Computed values

| crystal | theory | energy barrier for hopping of the self-trapped electron [eV] |
|---|---|---|
| nordenskiöldine (B$_2$CaO$_6$Sn) | r2SCAN | 0.42 |